Simulation summary

RbBiMnF6 [P312] by r²SCAN+U => site moments (Mn) 4.28 μB